Simulation summary

r²SCAN predicts that N-site S in aluminum nitride (lowest-energy structure taken separately for each charge) (remark: not checked against measurements) has a lowest principal elastic dipole moment at charge 0 (positive sign: defect expands the lattice) of 17.5 eV, a middle principal value of the elastic dipole tensor P_ij at q = 0 (positive = expands the crystal) of 18.7 eV and a highest principal component of the elastic dipole tensor, P_max (charge state 0, positive for expansion of the host) of 21.3 eV.
HSE predicts that Mg-site Tc in magnesium oxide (lowest-energy structure taken separately for each charge) (remark: the supercell may bias an open shell's anisotropy; not checked against measurements) has a lowest principal elastic dipole moment at charge 0 (positive sign: defect expands the lattice) of 2.3 eV, a middle principal value of the elastic dipole tensor P_ij at q = 0 (positive = expands the crystal) of 2.3 eV and a highest principal component of the elastic dipole tensor, P_max (charge state 0, positive for expansion of the host) of 4.2 eV.
r²SCAN gives H in an interstitial position in alpha-calcium fluoride (lowest-energy structure taken separately for each charge) (remark: not checked against measurements) a minimum principal component of the elastic dipole tensor, charge state +1, Fermi level at the valence band maximum (positive for expansion) of 1.1 eV, an intermediate principal value of the elastic dipole tensor (positive = expansive) for charge state +1, Fermi level at the VBM of 2.0 eV and a largest elastic dipole eigenvalue at charge +1, Fermi energy at the valence-band maximum (positive if the lattice expands) of 7.6 eV.
RPBE predicts that P on Si's site in C54 TiSi2 (space group Fddd) (remark: not checked against measurements) has a minimum principal component of the elastic dipole tensor (positive = expansive) of -2.8 eV, an intermediate eigenvalue of the elastic dipole tensor (positive for lattice expansion) of -1.0 eV and a P_1 (elastic dipole principal values ordered P_1 ≥ P_2 ≥ P_3, positive for dilatation of the crystal) of -0.7 eV.
HSE gives Si on Zr's site next to interstitial O in monoclinic ZrO2 (space group P21/c) (in its lowest form at each charge) (remark: not checked against measurements) a lowest principal elastic dipole moment at charge 0 (positive sign: defect expands the lattice) of -8.0 eV, a middle principal value of the elastic dipole tensor P_ij at q = 0 (positive = expands the crystal) of -1.3 eV and a highest principal component of the elastic dipole tensor, P_max (charge state 0, positive for expansion of the host) of 4.8 eV.
GGA-PBEsol predicts that Si in an interstitial position in alpha-aluminum oxide (space group R-3c, rhombohedral) (ground-state configuration along the migration path) (remark: not checked against measurements) has a lowest principal elastic dipole moment at charge 0 (positive sign: defect expands the lattice) of 37.6 eV, a middle principal value of the elastic dipole tensor P_ij at q = 0 (positive = expands the crystal) of 37.6 eV and a highest principal component of the elastic dipole tensor, P_max (charge state 0, positive for expansion of the host) of 50.4 eV.
r²SCAN gives Sc on Co's site in fluorite-type CoSi2 (space group Fm-3m) (remark: not checked against measurements) a minimum principal component of the elastic dipole tensor (positive = expansive) of 5.5 eV, an intermediate eigenvalue of the elastic dipole tensor (positive for lattice expansion) of 26.7 eV and a P_1 (elastic dipole principal values ordered P_1 ≥ P_2 ≥ P_3, positive for dilatation of the crystal) of 26.7 eV.
r²SCAN predicts that Mo-site Rh in α-molybdenum disilicide (space group I4/mmm, tetragonal) (remark: not checked against measurements) has a minimum principal component of the elastic dipole tensor (positive = expansive) of -4.9 eV, an intermediate eigenvalue of the elastic dipole tensor (positive for lattice expansion) of 0.8 eV and a P_1 (elastic dipole principal values ordered P_1 ≥ P_2 ≥ P_3, positive for dilatation of the crystal) of 0.8 eV.
r²SCAN gives Ti-site Al next to O-site N in anatase titanium dioxide (lowest-energy structure taken separately for each charge) (remark: not checked against measurements) a minimum principal component of the elastic dipole tensor, charge state +4, Fermi level at the valence band maximum (positive for expansion) of 13.8 eV, an intermediate principal value of the elastic dipole tensor (positive = expansive) for charge state +4, Fermi level at the VBM of 19.9 eV and a largest elastic dipole eigenvalue at charge +4, Fermi energy at the valence-band maximum (positive if the lattice expands) of 23.5 eV.
r²SCAN gives In-site Hf next to Zn-site Li in IGZO (space group P2/m, monoclinic) (cation-ordered structure, lowest-energy configuration for each charge state) (remark: not checked against measurements) a lowest principal elastic dipole moment at charge 0 (positive sign: defect expands the lattice) of -5.9 eV, a middle principal value of the elastic dipole tensor P_ij at q = 0 (positive = expands the crystal) of -4.9 eV and a highest principal component of the elastic dipole tensor, P_max (charge state 0, positive for expansion of the host) of -2.3 eV.
GGA-PBEsol predicts that N-site C in theta-tantalum nitride (remark: not checked against measurements) has a minimum principal component of the elastic dipole tensor (positive = expansive) of 2.0 eV, an intermediate eigenvalue of the elastic dipole tensor (positive for lattice expansion) of 3.6 eV and a P_1 (elastic dipole principal values ordered P_1 ≥ P_2 ≥ P_3, positive for dilatation of the crystal) of 3.6 eV.
DD-r²SCAN predicts that Si-site vanadium in beta-silicon nitride (lowest-energy structure taken separately for each charge) (remark: the supercell may bias an open shell's anisotropy; not checked against measurements) has a minimum principal component of the elastic dipole tensor, charge state -1, Fermi level at the valence band maximum (positive for expansion) of 9.1 eV, an intermediate principal value of the elastic dipole tensor (positive = expansive) for charge state -1, Fermi level at the VBM of 16.2 eV and a largest elastic dipole eigenvalue at charge -1, Fermi energy at the valence-band maximum (positive if the lattice expands) of 18.4 eV.